Formula  Space group  Method  Mean atomic volume [Å3/atom]
CoNi3B2  Fmm2  DFT-PBE  8.7
ordered MoS₀.₇₅Se₁.₂₅  No. 6  rev-vdW-DF2  19.5
Sn₄GeC₃  No. 215  PET-OMAD-S (machine-learned potential)  18.7
TiNbO₄  No. 113  MACE-MPA-0 (machine-learned potential)  11.5
CoCu₂  No. 139  DFT-PBE  11.7
ordered Hf₀.₅Zr₀.₅Se₂  No. 119  DFT-PBEsol  25.4
GeScSbS₄  No. 22  DFT-PBEsol  21.3
Mo3IrO8  P2/m  MACE-MPA-0 (machine-learned potential)  11.9